r2SCAN predicts that a Ga atom (neighbours O at 1.81, 1.86, 1.87 and 2.00 Å; nearest metal Ga at 2.88 Å; 2.45 Å from the defect) at an O vacancy (charge +2; the missing O was bonded to 1 In and 2 Ga; nearest metals Ga at 2.4 Å, In at 2.5 Å, Ga at 2.9 Å, Ga at 2.9 Å and Ga at 3.3 Å) in In-Ga-Zn oxide (amorphous, 1:4:1 metal atomic ratio) (remark: such values missed their lab check; a learned potential made the glass) has a quadrupole interaction constant C_Q of the ⁷¹Ga nucleus of 52.0 MHz and an electric field gradient asymmetry parameter of 0.46.
r2SCAN+rVV10 predicts that a pair of scandium atoms replacing gallium at the 180-degree domain wall on (10-10) in wurtzite GaN (the zigzag inversion boundary IDB*, charge 0, defect at (0.333, 0.667, 0) and (-0.333, 0.333, -0.5) of the non-polar parent's cell, one defect per 99 Å² of wall, wall moving held flat) (remark: not checked against measurements) has a highest overall energy barrier for domain-wall motion past the defect in the easier direction of 3.677 eV, an overall barrier to wall passage through the defect, higher-barrier direction of 3.704 eV and a domain-wall motion barrier without the defect, for the same wall area of 3.439 eV.
RPBE//rev-vdW-DF2 gives cleavage of hydrogen from surface-bound H2O, with OH and H both staying adsorbed, on tetragonal MoSi2(112) terminated by silicon (remark: not checked against measurements) a reaction energy E_rxn, non-interacting separate adsorbates of -1.43 eV.
scalar-relativistic ωB97M-V gives the beryllium–arsenic neutral-atom pair in isolation (lowest electronic state found, relative to the separate atoms) (remark: not checked against measurements) a pair interaction energy at an interatomic distance of 0.1 Å of 9245.6 eV, a pair interaction energy at an interatomic distance of 0.125 Å of 6418.3 eV, a pair interaction energy at an interatomic distance of 0.15 Å of 4646.2 eV, a pair interaction energy at an interatomic distance of 0.2 Å of 2641.6 eV, a pair interaction energy at an interatomic distance of 0.25 Å of 1639.0 eV and a pair interaction energy at an interatomic distance of 0.3 Å of 1094.8 eV.
PBEsol gives wurtzite GaN with Ca on 16.7% of the cation sites and Si on 16.7% of the cation sites ((0001) film at -2% biaxial strain, one quasi-random Ga32Ca8Si8N48 cell, single domain) (remark: not checked against measurements; functionals disagree widely) an e33 of 0.39 C/m2.
transition-state theory on optB88-vdW//r2SCAN+rVV10 predicts that the reaction O-H* + Ru(tmm)(CO)3 → O-Ru(CO)3(tmm·H)* (Ru(tmm)(CO)3 = tricarbonyl(trimethylenemethane)ruthenium) on 4H-SiC(0001) slab with every top-layer silicon atom terminated by one OH group (0.98 nm² cell, gas at 10 Pa) (remark: r2SCAN+rVV10 missed its lab check on sticking probabilities; on the hexagonally stacked one of this polytype's two terraces; the product can fall back, so it assumes a further step that takes 1 s; with estimated vibrations) has a log10 of the net turnover frequency in s⁻¹ at 150 °C, neglecting competing reactions of -18.9, a log10 of the net turnover frequency in s⁻¹ at 250 °C, neglecting competing reactions of -17.7, a log10 of the net turnover frequency in s⁻¹ at 350 °C, neglecting competing reactions of -16.9 and a log10 of the net turnover frequency in s⁻¹ at 450 °C, neglecting competing reactions of -16.4.
r2SCAN predicts that interstitial potassium atom at a 30° Shockley partial dislocation in Si [Fd-3m] (Burgers vector 1/6⟨112⟩, line along ⟨110⟩, glide plane (111), core structure: glide set, with its core atoms paired along the line, one defect per 15.4 Å of line) has a K nearest-neighbour distance at the dislocation core (q = +1) of 2.79 angstrom, a Löwdin charge on K at the dislocation core in charge state +1 of 0.83 e, a separation between the most favourable binding site and the centre of the dislocation core in charge state +1 of 0.2 angstrom and an excess Voronoi volume of its most stable site in the clean dislocation core, for charge state +1 of 3.2 %.
r2SCAN+rVV10 predicts that a free-standing rutile (P42/mnm) TiO2(110) slab with 6 cation layers (bare) (remark: not checked against measurements) has an avg. bond length of surface O (CN = 2) of 1.82 angstrom, a ⟨q_Bader⟩ of surface O_2c of -1.03 e, an avg. bond length of surface O (CN = 3) of 1.97 angstrom and a ⟨q_Bader⟩ of surface O_3c of -1.21 e.
CCSD(T)//ωB97X-D3(BJ) predicts that the gas-phase dissociative ionization e⁻ + GeMe3(OH) → GeMe3 + OH⁺ + 2 e⁻ (remark: not checked against measurements) has a thermochemical reaction threshold ΔE(0 K) of 17.56 eV.
r2SCAN gives hydrogen interstitial defect in amorphous In-Ga-Zn oxide of metal composition In:Ga:Zn = 10:1:1 (mean over O sites bonded to 2 In + 2 Zn) (remark: a learned potential made the glass; not checked against measurements) a relative site energy versus the average O site (q = +1) of -0.25 eV.
r2SCAN gives C replacing N in BN [F-43m] (charge -1) an isotropic on-site force constant of C of 45.7 eV/Å².
rev-vdW-DF2//PBE0-D3(BJ) predicts that the gas-phase reaction Si(CH3)3(OCH(CH2N(CH3)2)(CH3)) → CH3N(CH3)CH2C(CH3)O + SiH(CH3)3 (remark: the same calculation in ωB97M-V missed its lab check on main-group barriers) has a ΔH‡ at 298 K for one step of 257.0 kJ mol⁻¹.